DFT results

## bare monoclinic HfO2(001), C atom (in C4H13N2Si; bonded to 3 H and N; one of 4 alike) of reacted SiH(NMe2)3 (split into C4H13N2Si (on Hf and O) and C2H6N (on Hf)), coverage 0.95 per nm²
HSE06 ΔSCF on r2SCAN+rVV10 geometries results
remark: its lab check passed, but had no case like this; the surface is metastable, as it has a lower form; other products may be lower
C 1s binding energy (referenced to the vacuum level of the adsorbate-free surface, calibrated to one measured line): 291.32 eV

## hydroxylated monoclinic ZrO<sub>2</sub> (001) facet with 7.5 μ-OH groups per nm², C atom (in C8H24N4Ta; bonded to 3 H and N; one of 8 alike) of the adsorbed product of the step O-H* + Ta(NMe2)5 → O-Ta(NMe2)4* + HNMe2, surface coverage 0.93 nm⁻²
PBEsol ΔSCF on r2SCAN+rVV10 geometries results
remark: its lab check passed, but had no case like this; the product may have lower forms
C 1s binding energy (referenced to the vacuum level of the adsorbate-free surface, calibrated to one measured line): 290.25 eV

## hydroxylated (0001) surface of wurtzite ZnO with 5.6 bridging OH groups per nm², C atom (bonded to 3 H and N; C-N 1.45 Å; one of 4 alike) of intact adsorbed HfCp(NMe2)3, surface coverage 0.92 nm⁻²
PBEsol ΔSCF on r2SCAN+rVV10 geometries results
remark: its lab check passed, but had no case like this; the slab has an unscreened polarization field; partly dissociated, with a bond stretched by over 18%; the slab's own field lowers the top's lines by roughly 0.2 eV against the substrate's; a bond of the surface opens
C 1s binding energy (referenced to the vacuum level of the adsorbate-free surface, calibrated to one measured line): 288.00 eV

## α-quartz SiO2(10-10) with 7.6 vicinal silanols per nm², C atom (bonded to 3 H and Ga; one of 3 alike) of intact adsorbed GaMe3, coverage 0.76 per nm²
HSE06 ΔSCF on r2SCAN+rVV10 geometries results
remark: its lab check passed, but had no case like this
C 1s binding energy (referenced to the vacuum level of the adsorbate-free surface, calibrated to one measured line): 288.98 eV

## hydroxylated α-Al2O3(0001), with 15.3 bridging OH per nm², C atom (in a molecule with no bond to the surface; bonded to 2 H, N and C) of intact adsorbed (3-aminopropyl)triethoxysilane, coverage 0.73 per nm²
PBEsol ΔSCF on r2SCAN+rVV10 geometries results
remark: its lab check passed, but had no case like this
C 1s binding energy (referenced to the vacuum level of the adsorbate-free surface, calibrated to one measured line): 290.66 eV